When an O atom (bonded to 2 Ga and 2 Zn; 3.63 Å from the defect) at an O vacancy (charge 0; the missing O was bonded to 1 In and 2 Zn; nearest metals Zn at 1.7 Å, Zn at 1.7 Å, In at 2.5 Å, Ga at 3.6 Å and Zn at 3.6 Å) in amorphous phase of InGaZnO<sub>4</sub> (270 K/ps quench) is calculated with LAK on r2SCAN geometries (remark: such values missed their lab check; a learned potential made the glass; the sign means little, as η is near 1), the quadrupole coupling C_Q of ¹⁷O is 3.75 MHz.
We ran transition-state theory on ωB97M-V//r2SCAN+rVV10 on the reaction PhPO3H2 → C6H6O3P* + H* (by O-H scission, opening one of the surface's Si-O bonds; PhPO3H2 = phenylphosphonic acid) on methyl-functionalized amorphous SiO<sub>2</sub> (model of SiOCH) with 2.8 Si-CH<sub>3</sub>/nm² and 1.4 OH/nm² (in-plane cell area 1.45 nm², pressure of the gas 10 Pa) (remark: r2SCAN+rVV10 missed its lab check on sticking probabilities; a lower path may exist; one patch of a glass that a learned potential made; the slab may have a lower form; with estimated vibrations) and found that its log10 of the rate constant of the reaction from the adsorbed state in s⁻¹ (250 °C) is -3.8.